First-principles data

| Formula | Space group | Functional | Bulk modulus [GPa] |
|---|---|---|---|
| Mo3Se4 | P63/m | r2SCAN+rVV10 | 73 |
| tetragonal Ga2ScTh2 | P4/mbm | r2SCAN meta-GGA | 80 |
| tetragonal Ga3MnRu4 | I4/mmm | r2SCAN meta-GGA | 225 |
| tetragonal B2Ti3 | P4/mbm | r2SCAN meta-GGA | 178 |